First-principles data

Q: What does ωB97M-V//ωB97X-D3(BJ) give for the gas-phase reaction TaCl4(OCH2CF3)⁻ → TaCl3(OCH2CF3) + Cl⁻ (remark: not checked against measurements)?
A: The energy of dissociation at 0 K is 2.73 eV.

Task: estimate the PBEsol ΔSCF on r²SCAN geometries result for Ga on Al's site next to interstitial H in wurtzite AlN [P63mc] (charge +1, atom: N with 1 H at 1.01 Å, 2 Al at 1.89 Å and 1 Ga at 1.95 Å, 1.0 Å from the defect) (remark: such values missed their lab check).
Answer: N 1s core-level shift relative to the perfect crystal 1.49 eV

Task: estimate the ωB97M-V/SMD//B3LYP-D4 result for Ge–O bond cleavage in GeCl2(OH)-OGeH3 (a cluster model of GeO2) by HF together with H3O⁺ in aqueous solution (associative mechanism, 3 additional explicit waters, preformed etchant complex at 1 mol/L) (remark: this method missed its lab check; no saddle was found, so a constrained structure stands in for it).
Answer: third-step (Ge–O bond scission) transition-state electronic energy relative to the reactants at infinite separation -38.1 kJ mol⁻¹

Q: What does HSE06-D3(BJ)//r²SCAN+rVV10 give for the reaction O-H* + HfI4 → O-HfI3* + HI at a full inhibitor layer of aniline (bound by aniline + OH* → C6H6N* + H2O; 4.2 per nm²), less one molecule per cell, on a-HfO2 slab with 6.7 surface OH per nm² (supercell area of 1.19 nm²) (remark: not checked against measurements; one patch of a glass that a learned potential made)?
A: The transition-state energy referenced to the reactants at infinite separation is -0.33 eV, the reaction barrier from the adsorbed state is 0.77 eV, the increase in TS energy caused by the inhibitor, relative to the uninhibited surface, each at its best site is 2.28 eV, the reaction energy from the separated reactants to the adsorbed products is -1.04 eV and the E(separated products) − E(separated reactants) is -1.54 eV.

Task: estimate the LAK on r²SCAN geometries result for an In atom (bonded to 6 O; 2.84 Å from the defect) at interstitial H (charge -1; as a hydroxyl; nearest metals In at 2.6 Å, In at 2.7 Å, In at 2.8 Å, In at 2.8 Å and In at 3.1 Å) in non-crystalline In2O3 (remark: such values missed their lab check, which had only other elements; a learned potential made the glass; it may ionize in a larger cell; metals trap two of the electrons, and in HSE06 such forms are almost never as stable as charge +1; includes a lasting rearrangement of the glass).
Answer: ¹¹⁵In NMR quadrupolar coupling parameter C_Q -185 MHz

Task: estimate the LDA result for rutile TiO2 ((101) film at -1% biaxial strain, space group P21/c, the ideal rutile cell's axes) (remark: the same calculation in r2SCAN+rVV10 missed its lab check; r2SCAN+rVV10 missed a lab check of how strain shifts anatase's soft mode; undoped rutile TiO2 comes out much too soft).
Answer: soft TO mode frequency for E ∥ a 131 1/cm, soft-mode frequency along the b axis 146 1/cm, frequency of the c-polarised soft phonon 131 1/cm, soft-mode dielectric strength normalised to the sum over all polar phonons (E ∥ a) 0.64, ratio of the soft-mode dielectric strength to the ionic permittivity along b 0.92 and relative weight of the soft mode in the phonon part of the permittivity (E ∥ c) 0.51

Q: What does rev-vdW-DF2//r²SCAN+rVV10 give for ZnCl2 on an initially clean, non-crystalline InGaZnO4 surface (intact molecule, surface coverage 0.86 nm^-2) (remark: not checked against measurements; one small patch, and a learned potential made the glass)?
A: The adsorption energy, negative when adsorption is favourable is -2.39 eV.

Task: estimate the ωB97M-V//r²SCAN+rVV10 result for SiMe3Cl adsorbed on GaN(0001), with OH on three in four of the top Ga atoms and H2O on the rest (coverage 0.95 per nm², reacted: split into SiC3H10O (with OH from the surface, unbound) and Cl (on Ga), 1 Si-Cl bond opened) (remark: not checked against measurements; the slab has an unscreened polarization field; the surface is metastable, as it has a lower form; other products may be lower).
Answer: reaction energy for chemisorption from the gas, with reaction at the surface (negative = exothermic) -1.29 eV

Q: What does r²SCAN+rVV10 give for charge-compensated Y/Si co-doped polar orthorhombic ZrO2 (Pca2_1) with Y on 6.25% and Si on 3.12% of cation sites and vacancies on 1.56% of O sites (σ = 0, Zr29Y2SiO63 SQS (one configuration), monodomain, direction 1 = longest axis, direction 3 = +P defined from the fluorite structure) (remark: not checked against measurements)?
A: The piezoelectric tensor element e31 is -0.57 C m⁻², the piezoelectric tensor element e32 is -1.23 C m⁻², the piezoelectric tensor element e15 is 0.09 C m⁻² and the piezoelectric tensor element e24 is 0.84 C m⁻².

Q: What does harmonic transition-state theory on RPBE//rev-vdW-DF2 give for the Br-transfer step from adsorbed AlBr2 to the Mo(321) surface, AlBr2* → AlBr* + Br* (remark: no saddle, as the path falls straight to the products; a reactant or product has no intact minimum)?
A: The log10 of the site-normalized backward rate constant in s⁻¹ at unit coverages, 300 °C is 4.9.

Q: What does RPBE//rev-vdW-DF2 give for the reaction Mo(NH2)(CO)3* → Mo(CO)3* + NH2* on Mo/N-terminated β-Mo2N(001)?
A: The E_a from the adsorbed reactant is 0.61 eV.

Q: What does r²SCAN+rVV10 give for a Si atom (in SiH3; bonded to 3 H, and to 3 Cu of the surface; one of 2 alike) of reacted Si2H6 (split into 2 × SiH3 (on Cu)) on bare Cu(111) (coverage 1.14 per nm²) (remark: other products may be lower)?
A: The minimum Si–H bond length is 1.49 Å, the largest bond length d(Si–H) is 1.58 Å, the smallest r(Si–Cu) to a substrate atom is 2.36 Å, the length of the longest bond from silicon to surface copper is 2.53 Å and the height h above the top non-H atom of the adsorbate-free slab is 2.0 Å.

Q: What does ωB97M-V/SMD//B3LYP-D4 give for aqueous Si-Ge scission with HF2⁻ as the etching species (Si(GeH3)3-GeH3 cluster for SiGe) (3 additional explicit H₂O, etchant at 1 mol L⁻¹, associative reaction path) (remark: this method missed its lab check; in ωB97M-V/SMD it lies below a neighboring minimum, so is no barrier from that side)?
A: The Gibbs free energy of TS3 (H transfer) relative to the separated reactants at 25 °C is 88.6 kJ mol⁻¹.

Q: What does HSE06+rVV10 on r²SCAN+rVV10 geometries give for one Cu atom on suspended single-layer 1H-MoSe2 with a vacancy cluster of one Mo plus three nearest-neighbour Se atoms, cut from the top face (remark: not checked against measurements; leaving the opening costs more)?
A: The crossing barrier from the upper face to the lower face, with the landed adatom as initial state is 0.01 eV and the ΔE‡ for upward passage through the sheet, relative to the landing site on the lower face is 0.00 eV.

Task: estimate the HSE06 result for an O vacancy next to 2 substitutional N on 2 neighboring O sites, near the interface of amorphous Al2O3 on amorphous InGaZnO4 (distance from interface 1 into the amorphous Al2O3: 1.2 Å) (remark: one site in one model; this method missed its lab check).
Answer: isotropic part of the 14N hyperfine tensor at the atom with the largest spin, charge state +2 14.7 MHz

Task: estimate the rev-vdW-DF2//r²SCAN+rVV10 result for the reaction O-H* + ZnEt2 → O-ZnEt* + C2H6 (first ligand exchange) on hydroxylated α-Al2O3(0001), with 15.3 bridging OH per nm² (1.37 nm² cell) (remark: r2SCAN+rVV10 missed its lab check on barriers).
Answer: energy barrier measured from the adsorbed state 0.69 eV, apparent barrier referenced to separated reactants 0.05 eV, reverse barrier from the adsorbed products 1.74 eV and overall activation energy, largest rise from any state to a later one, with desorption included 0.69 eV

Q: What does DLPNO-CCSD(T)/CBS//B3LYP-D4 plus ωB97M-V/SMD solvation with no outer waters give for the aqueous equilibrium [BF2(OH)2]⁻ + HF ⇌ [BF3(OH)]⁻ + H2O (remark: not checked against measurements, and ωB97M-V/SMD's mean absolute error on binding constants is 8.1 log units)?
A: The log10(K_eq) at T = 25 °C is 8.6.

Q: What does harmonic transition-state theory on optB88-vdW//rev-vdW-DF2 give for the reaction SiI2N(CH3)2* → N(CH3)2* + SiI2* on Si-terminated C54-TiSi2(111) (remark: the same calculation in rev-vdW-DF2 missed its lab check on barriers)?
A: The log₁₀ of the forward rate constant k_f (s⁻¹) at 200 °C is 7.9, the log₁₀ of the forward rate constant k_f (s⁻¹) at 300 °C is 8.9, the log₁₀ of the forward rate constant k_f (s⁻¹) at 400 °C is 9.6 and the log10 of the site-normalized backward rate constant in s⁻¹ at unit coverages, 300 °C is 10.6.

Task: estimate the r²SCAN ΔSCF on r²SCAN+rVV10 geometries result for a C atom (bonded to 3 H and N) of intact adsorbed MeNH2 on bare (100)-oriented silicon surface with asymmetric dimers in a primitive (2×2) pattern (adsorption density 0.85 nm⁻²).
Answer: E_B(C 1s) (adsorbate-free surface E_vac = 0, calibrated to one experimental line) 291.72 eV

Task: estimate the rev-vdW-DF2 result for the reaction CHCCH* → CHC* + CH* on Si-terminated TaSi2(10-12) (remark: not checked against measurements; the surface itself rearranges).
Answer: reaction energy with each species adsorbed separately -0.22 eV

Task: estimate the r²SCAN+rVV10//rev-vdW-DF2 result for AlB2-type titanium diboride [P6/mmm, #191] (remark: not checked against measurements).
Answer: harmonic formation enthalpy at 298 K -1.141 eV/atom

Q: What does HSE06-D3(BJ)//r²SCAN+rVV10 give for the reaction H* + H* → H2(g) (recombinative desorption) at neighbouring atoms of two dimers in one row (Ge-H and Ge-H) on otherwise clean Ge(001)-2×1, with one P atom as the first atom's partner in its dimer (2.56 nm² cell) (remark: not checked against measurements)?
A: The reaction energy to the adsorbed products, before desorption is 1.37 eV.

Q: What does HSE06 give for tungsten in an interstitial position (W_i) in zinc-blende aluminium arsenide [F-43m, #216] (remark: a lower state may be missing; a charge may not be stable; this method missed its lab check)?
A: The most positive stable charge state is 3 e.

Task: estimate the B3LYP-D4/C-PCM result for the fifth transition state in the aqueous cleavage of the Si-N bond of Si(NH2)2F-NH2 (a cluster model of silicon nitride) by water (helped by H3PO4) (3 further explicit waters, etchant at 1 mol/L, associative path; at this point: Si-N breaks).
Answer: Si–N_LG distance (LG: leaving group) 3.008 Å and imaginary-mode frequency ν_i (magnitude) 102 1/cm

Q: What does r2SCAN give for Mg-doped polar orthorhombic ZrO2 (Pca2₁) with Mg on 3.12% of cation sites and charge-compensating vacancies on 1.56% of O sites ((001) epitaxial film, 0% biaxial strain, alloy modeled by one Zr31MgO63 SQS) (remark: not checked against measurements)?
A: The computed VBM–CBM gap (counting any defect levels) is 4.06 eV.

Q: What does one-shot HSE06 on r²SCAN+rVV10 orbitals and geometries give for a free-standing ZrO2 slab (parent phase: cubic Fm-3m, orientation: (110), cation layers: 5) (bare slab, symmetry preserved) (remark: this method missed its lab check; keeps its phase only while its symmetry is held; the k-mesh can miss a band edge)?
A: The average bulk-referenced IP of the two surfaces is 6.32 eV.

Task: estimate the r²SCAN+rVV10//rev-vdW-DF2 result for the surface reaction NH3(ads) + O(ads) → NH2(ads) + OH(ads) on Co/Si-terminated CoSi(100) (remark: the same calculation in rev-vdW-DF2 missed its lab check; the energy of spin polarization is rev-vdW-DF2's; a lower minimum lies just before the saddle; the slab's lower magnetic state isn't used).
Answer: transition-state energy relative to the separately adsorbed reactants 0.86 eV

Q: What does PBEsol + Boltzmann transport with a constant mean free path give for tetragonal Ta4N5 [I4/m, #87] (r2SCAN-optimized geometry) (remark: not checked against measurements)?
A: The orbital MR (B ⊥ I, Bλ = 100 T nm, three-axis average) is 0.72 %, the orbital MR (B ⊥ I, Bλ = 1000 T nm, three-axis average) is 27 %, the longitudinal orbital magnetoresistance Δρ/ρ at Bℓ = 100 T nm, averaged over three axes is 0.15 % and the longitudinal orbital magnetoresistance Δρ/ρ at Bℓ = 1000 T nm, averaged over three axes is 4.5 %.

Q: What does scalar-relativistic PBE0 give for a two-atom system of uncharged Li and Ni in free space (lowest-energy state found, with respect to the isolated atoms) (remark: not checked against measurements)?
A: The two-body interaction energy at 0.3 Å separation is 713.3 eV, the two-body interaction energy at 0.35 Å separation is 480.3 eV, the two-body interaction energy at 0.4 Å separation is 336.4 eV, the two-body interaction energy at 0.45 Å separation is 243.6 eV, the two-body interaction energy at 0.5 Å separation is 180.7 eV and the two-body interaction energy at 0.6 Å separation is 102.8 eV.

Q: What does transition-state theory on r²SCAN-D4//PBE0-D3(BJ) give for the gas-phase reaction SiH3(NiPr2) → SiH3(NHiPr) + propene (remark: not checked against measurements)?
A: The log10 of the high-pressure-limit rate constant in s⁻¹ at 200 °C is -16.9, the log10 of the high-pressure-limit rate constant in s⁻¹ at 300 °C is -11.6 and the log10 of the high-pressure-limit rate constant in s⁻¹ at 400 °C is -7.8.

Task: estimate the transition-state theory on HSE06-D3(BJ)//r²SCAN+rVV10 (no better than guessing on published processes) result for the initial uptake of GeCl4 with no inhibitor on bare Si(100), with buckled dimers (p(2×2)) versus amorphous Si2N2O with 1.7 NH2, 3.4 OH and 3.4 NH per nm² (precursor pressure of 10 Pa) (remark: r2SCAN+rVV10 missed its lab check on sticking probabilities; first steps on ideal surfaces, not a film's selectivity; one patch of a glass that a learned potential made; the slab has a lower form; this approach missed its lab check on selectivity; uptake on bare Si may be too low).
Answer: log10 of the uptake-rate selectivity for bare Si over Si2N2O at 400 °C 4.1, log10 of the uptake-rate selectivity for bare Si over Si2N2O at 500 °C 3.9 and log10 of the uptake-rate selectivity for bare Si over Si2N2O at 600 °C 3.6

Task: estimate the PBE0-D3(BJ)/SMD//B3LYP-D4 result for Si-O bond breaking by HF(aq) in a cluster model of HSQ (SiH3-OSiH3) (3 additional explicit H₂O, etchant at 1 mol L⁻¹, associative reaction path) (remark: this method missed its lab check).
Answer: free energy of the pre-reaction complex with respect to the isolated reactants at 25 °C 29.7 kJ mol⁻¹, free energy of intermediate 1 (adduct) at 25 °C with respect to the separated reactants 51.0 kJ mol⁻¹, ΔG of the second intermediate vs. separated reactants (adduct, 25 °C) 27.1 kJ mol⁻¹ and ΔG_PC relative to isolated reactants (T = 25 °C) 21.5 kJ mol⁻¹